crystal & symmetry & case & functional & remark & ²⁹Si isotropic hf coupling (A$_{xx}$ + A$_{yy}$ + A$_{zz}$)/3 [MHz] & anisotropic HF interaction constant b for ²⁹Si (defined by A∥ = a + 2b) [MHz] \\
\hline
diamond cubic Si & - & V$_\text{Si}$–V$_\text{Si}$ pair, charge -1, spin 1/2, about Cs symmetry, nucleus: Si with 3 Si at 2.36 to 2.40 Å, 3.58 Å from the atom with the most spin, mean of 2 alike & PBEsol on HSE06 geometries & the ground state is unsure; may not be the lowest state of this charge; another electronic state than HSE06's; may be spin-contaminated; not the lowest state that a search found; the isotropic part lacks core polarization & -227 & -11.3 \\
quartz (SiO$_2$) & P3$_2$21, #154 & N$_\text{O}$–N$_\text{O}$ pair, charge -1, spin 1/2, about C1 symmetry, nucleus: Si with 3 O at 1.63 Å and 1 N at 1.67 Å, 1.67 Å from the atom with the most spin & PBEsol on HSE06 geometries & HSE06, which gave the structure, may spread the hole too far; the isotropic part lacks core polarization & 21.5 & -1.70 \\
4H-SiC & P63mc & interstitial Fe, 4H polytype, charge -1, spin 1/2, about C1 symmetry, nucleus: Si with 4 C at 1.88 to 2.00 Å and 1 Fe at 2.22 Å, 2.22 Å from the atom with the most spin & DD-PBE0 on HSE06 geometries & the isotropic part lacks core polarization & 6.47 & -3.98 \\
beta-Si3N4 & P63/m & P on Si's site next to interstitial O, charge 0, spin 1/2, about Cs symmetry, nucleus: Si with 4 N at 1.73 to 1.75 Å, 3.34 Å from the atom with the most spin, mean of 2 alike & HSE06 & the isotropic part lacks core polarization & 2.31 & -0.52 \\
zinc-blende SiGe & - & P$_\text{Ge}$–V$_\text{Si}$ pair, an ordered alloy, charge 0, spin 1/2, about Cs symmetry, nucleus: Si with 4 Ge at 2.40 Å, 6.08 Å from the atom with the most spin & PBEsol on HSE06 geometries & the isotropic part lacks core polarization & -13.1 & -1.77 \\